Computed values

Task: estimate the r2SCAN result for Sc substituting for Al at the coincidence interface of Al3Sc(111) with O-terminated α-quartz SiO2(0001) (one antisite atom per 0.87 nm², matched at 3:4 surface cells, rotated by 30°, SiO2 strained by 1.7% and 1.7%) (remark: not checked against measurements; an idealized interface, with no sites tried inside the SiO2; the partner has distorted; a lower structure may exist; the conductor would break within itself first; the fracture surfaces are metastable; the bare oxygen-rich face may have a lower form).
Answer: E_seg^FS, antisite from bulk Al3Sc to the Al3Sc fracture surface (negative = binding) -0.93 eV

Q: What does rev-vdW-DF2 give for SiF-covered Ir(211) (A = 1.09 nm²) (remark: at best metastable in rev-vdW-DF2; a forced packing, past saturation)?
A: The eΦ at an adsorbate coverage of 12.8 per nm² is 5.95 eV.

Task: estimate the HSE06 result for Ag_S in free-standing monolayer 2H-MoS2 (remark: a lower bound, as the guest's own compounds aren't counted; not checked against measurements).
Answer: energy of formation when neutral, molybdenum-rich, taking silver from its fcc crystal 1.74 eV and energy of formation when neutral, sulfur-rich, taking silver from its fcc crystal 3.21 eV

Task: estimate the ωB97X-D3(BJ) result for gaseous IrOF2⁺ (singlet, cation of: difluorooxoiridium).
Answer: internuclear separation R(Ir–O) 1.595 angstrom, Ir–F interatomic distance (central atom to ligand) 1.794 angstrom, F–Ir–F angle 103 deg and angle subtended at Ir by F and O 128 deg

Task: estimate the r2SCAN ΔSCF result for B on C's site next to F on C's site in 4H-SiC (P63mc) (4H polytype, charge 0, on the C site with 4 Si at 1.89 Å, atom: Si with 2 C at 1.88 Å and 1 B at 1.97 Å, 2.0 Å from the defect) (remark: such values missed their lab check; the frozen core may make Si's shifts 10 to 20% too large).
Answer: Si 2p binding energy shift with respect to the corresponding site in the pristine bulk -1.13 eV, Si 2p core-level binding energy shift relative to the average over Si sites in the perfect crystal -1.11 eV, initial-state contribution to the Si 2p core-level shift relative to the same site in the perfect crystal -0.63 eV and final-state relaxation contribution to the Si 2p BE shift from the perfect-lattice value at the same site -0.50 eV

Task: estimate the transition-state theory on HSE06-D3(BJ)//r2SCAN+rVV10 result for the reaction [C5HF6O2]* + Hf(NMe2)4 → NMe2* + [C5HF6O2]Hf(NMe2)3* (Hf(NMe2)4 = tetrakis(dimethylamido)hafnium) at a full inhibitor layer of hexafluoroacetylacetone (enol) (bound by Hhfac + OH* → C5HO2F6* + H2O; 2.5 per nm²) on amorphous HfO2 with 6.7 OH/nm² (surface cell area 1.19 nm², p = 10 Pa) (remark: not checked against measurements; from a constrained structure, not a true saddle; one patch of a glass that a learned potential made; the final products' energy is unknown; with estimated vibrations).
Answer: log10 of the site-normalised net rate (s⁻¹) at 150 °C, parallel reactions not considered -47.8, log10 of the site-normalised net rate (s⁻¹) at 250 °C, parallel reactions not considered -40.0 and log10 of the site-normalised net rate (s⁻¹) at 350 °C, parallel reactions not considered -34.6

Task: estimate the r2SCAN result for interstitial Co (Co(i)) in c-boron phosphide.
Answer: nearest-neighbour Co–B distance, charge state +1 2.03 angstrom

Q: What does ωB97X-D3(BJ) give for the transition state of the gas-phase protolysis RhCp(CO)2 + HCOOH → Rh(HCOO)(CO)2 + CpH (singlet pathway)?
A: The Rh-C distance (breaking bond) is 2.35 angstrom, the bond order (Mayer) of the Rh–C bond undergoing cleavage is 0.78, the H-O distance (breaking bond) is 1.23 angstrom, the bond order (Mayer) of the H–O bond undergoing cleavage is 0.45, the length of the forming Rh–O bond is 2.11 angstrom and the Mayer bond order of the incipient Rh···O bond is 0.34.

Task: estimate the r2SCAN+rVV10//rev-vdW-DF2 result for the reaction Ti(N(CH3)2)2(NH)Cl2* → Ti(N(CH3)2)2(HCl)NCl* on N/Ti-terminated TiN(100) (remark: the same calculation in rev-vdW-DF2 missed its lab check).
Answer: intrinsic activation energy of the surface step, from the adsorbed reactant 1.99 eV

Q: What does r2SCAN + Landauer transport give for W at the (11-23)[1-100] symmetric tilt boundary in hexagonal close-packed Ru (substitutional at Ru site, 3.63 solute atoms/nm²) (remark: this method missed its lab check on pure metals' clean boundaries; may not be converged)?
A: The change in specific resistance relative to the clean grain boundary is 0.024 fΩ m², the specific resistance (resistance × area) is 0.673 fΩ m², the average reflection probability R is 54.0 % and the Landauer G/A is 0.8016 ×10¹⁵ S/m².

Task: estimate the HSE06 result for an O–vacancy defect pair (O(i)–Vac(Si)) in β-silicon nitride (charge -3, spin 1/2, about Cs symmetry, nucleus: Si with 4 N at 1.73 to 1.75 Å, 2.86 Å from the atom with the most spin) (remark: the isotropic part lacks core polarization).
Answer: weakest principal silicon-29 hyperfine coupling -0.46 MHz, intermediate-magnitude principal value of the ²⁹Si hyperfine tensor 1.43 MHz and largest-magnitude principal component of A(²⁹Si) 1.67 MHz

Q: What does DD-PBE0 on r2SCAN+rVV10 geometries give for rutile TiO2 codoped with 1 Sc_Ti and 1 Ta_Ti per 8 f.u. (minimum-energy configuration among those examined, no residual stress, sp. gr. Cm) (remark: not checked against measurements; functionals give different space groups)?
A: The calculated energy gap is 3.32 eV.

Q: What does transition-state theory on optB88-vdW//r2SCAN+rVV10 give for the reaction Ru(C5H5)* + H2 → RuH* + CpH on hydroxylated monoclinic ZrO2(-111), with 4.5 bridging OH per nm², carrying the product of O-H* + RuCp2 → O-Ru(C5H5)* + CpH (1.33 nm² cell, gas at 10 Pa) (remark: not checked against measurements; a lower path may exist; the precursor's own reaction is doubtful; with estimated vibrations)?
A: The log k (base 10, k in s⁻¹) for the surface reaction from the adsorbed state at 250 °C is -9.6.

Task: estimate the r2SCAN+rVV10 result for a gain peak (mostly the As-H stretch of AsH2 bonded to Ge; the lower in wavenumber of 2 such) in the infrared difference spectrum (after less before, reacting groups only, field normal to the surface, 20 cm-1 line width) of the step AsH3(g) → AsH2* + H* (at neighbouring atoms of two dimers in one row (bare Ge and bare Ge)) on pristine Si(001)(2×1) (simulation cell of 2.4 nm²) (remark: not checked against measurements; this method's intensities are noisy on Si and Ge, and weak ones by twofold or more; the product may have lower forms).
Answer: IR intensity increase ΔI per cell, as one line of the same peak height 1.6 km/mol

Task: estimate the transition-state theory on optB88-vdW//r2SCAN+rVV10 (no better than guessing on published processes) result for the initial uptake of tricarbonyl(trimethylenemethane)ruthenium after the inhibitor acetic acid (100 Pa; a full layer wherever it stays) on Cu2O(100) with 5.6 bridging OH per nm² (a model of copper's native oxide) versus amorphous SiO2 with 4.1 OH per nm² (precursor at 10 Pa) (remark: r2SCAN+rVV10 missed its lab check on sticking probabilities; first steps on ideal surfaces, not a film's selectivity; one patch of a glass that a learned potential made; the limits are for a further step that takes 1 s or no time; the reference surface relaxed to a lower form; the slab has a lower form; this approach missed its lab check on selectivity; uptake on SiO2 may be too high; uptake on oxidised Cu is rough).
Answer: lower-bound estimate of the decadic logarithm of the uptake-rate ratio of oxidised Cu to SiO2 at 150 °C -4.4 and log10 of the oxidized-Cu/SiO2 uptake rate ratio, upper limit, at 150 °C -2.8

Task: estimate the RPBE result for the Zr vacancy on Al-terminated P6/mmm Zr4Al3(0001) (unreconstructed surface, lowest-energy termination) (remark: not checked against measurements; its lowest form is Al vacancy plus Al on Zr's site).
Answer: effective formation energy E_f,eff at T = 300 °C, referenced to the stoichiometric bulk 2.99 eV

Task: estimate the HSE06 on r2SCAN+rVV10 geometries result for wurtzite Ga0.75Sc0.25N with Y on 12.5% of the cation sites (stress-free, one quasi-random Ga30Sc12Y6N48 cell, lowest unconstrained path found for polarization reversal in 48 formula units) (remark: not checked against measurements).
Answer: energy barrier for polarization reversal 63.4 meV per formula unit

Q: What does r2SCAN+rVV10 give for an O atom (bonded to C and Hf) of intact adsorbed Hf(OMe)4 on surface-hydroxylated (0001) α-Al2O3 (areal density of bridging OH = 15.3 nm⁻²) (areal coverage of 0.73 per square nanometer)?
A: The d(O–C) is 1.40 angstrom, the d(O–Hf) is 1.99 angstrom and the height h above the top non-H atom of the adsorbate-free slab is 3.9 angstrom.

Q: What does r2SCAN give for an O atom (bonded to 2 Ga and 1 Zn; 3.53 Å from the defect) at interstitial H (charge +1; as a hydroxyl; nearest metals Ga at 2.4 Å, Zn at 2.5 Å, Zn at 2.6 Å, Ga at 2.8 Å and Zn at 3.1 Å) in a-GaZnO (Ga:Zn = 1:2) (remark: not checked against measurements; a learned potential made the glass; without the cell's charged background, about 0.2 eV higher per unit of positive charge; with the core hole its sign may differ)?
A: The initial-state oxygen 1s core-electron binding energy minus its mean value in the film without defects is 0.40 eV and the ΔE_B(O 1s, initial state) with respect to the same site in the defect-free cell is 0.02 eV.

Q: What does PBEsol ΔSCF on HSE06 geometries give for an N atom (bonded to 1 H at 1.01 Å and 3 Si at 1.77 to 2.02 Å; 2.6 Å from the defect's centre; 3.0 Å into the amorphous Si3N4 from the interface) at an N dangling bond (backed by two Si) (charge -1; 1.3 Å into the amorphous Si3N4 from the interface) in a stack of SiO2 on Si3N4 (model 2) (remark: atoms' shifts narrowly missed their lab check; one small model of the interface)?
A: The defect-induced shift in the N 1s binding energy of the same atom is -0.28 eV, the N 1s initial-state shift referenced to the same atom without the defect is -0.12 eV and the N 1s ΔBE, final-state part (with defect minus without, same atom) is -0.16 eV.

Q: What does PBE0-D3(BJ)/SMD//B3LYP-D4 give for In silicate In-O scission by OH⁻ (In(OH)2(H2O)-OSi(OH)3 cluster, aqueous phase) (3 additional explicit water molecules, 1 M etchant, hydrolysis) (remark: this method missed its lab check; includes the metal's uptake of water; the metal may hold too few waters; forms with a further bridge, which can be much lower, were left out)?
A: The ΔG(separated reactants → reactant complex) at 25 °C is -54.9 kJ/mol, the activation free energy ΔG‡ for breaking the In-O bond at 25 °C (referenced to infinitely separated reactants) is -35.8 kJ/mol and the relative Gibbs energy of the post-reaction complex (25 °C, separated reactants as zero) is -45.2 kJ/mol.

Q: What does ωB97M-V//ωB97X-D3(BJ) give for the reaction GeFBr2(g) → GeFBr(g) + Br(g) (remark: not checked against measurements)?
A: The dissociation energy at 0 K is 1.20 eV.

Task: estimate the r2SCAN+rVV10 result for the reaction O-H* + HfCl4 → O-HfCl3* + HCl (first ligand exchange) on Si0.5Ge0.5(100), with OH on each dimer's Si and H on its Ge, on alternate sides of the row (surface supercell of 1.22 nm²) (remark: this method missed its lab check on barriers; one random arrangement of the alloy).
Answer: activation energy from the adsorbed state 0.74 eV, saddle-point energy relative to the separated reactants -0.45 eV, reverse activation energy from the adsorbed products 0.38 eV and overall energy barrier including desorption (largest rise from any state to a later one) 0.81 eV

Task: estimate the PBEsol + Boltzmann transport with a constant mean free path result for KAu3Sn3 (Pmmn) (r2SCAN structure, axes a < b < c) (remark: not checked against measurements).
Answer: transverse Lorentz-force magnetoresistance Δρ/ρ (mean over three axes, B × MFP = 100 T nm) 2.8 %, transverse Lorentz-force magnetoresistance Δρ/ρ (mean over three axes, B × MFP = 1000 T nm) 61 %, longitudinal Lorentz-force magnetoresistance Δρ/ρ_0 (three-axis mean, B × mean free path = 100 T nm) 1.6 % and longitudinal Lorentz-force magnetoresistance Δρ/ρ_0 (three-axis mean, B × mean free path = 1000 T nm) 26 %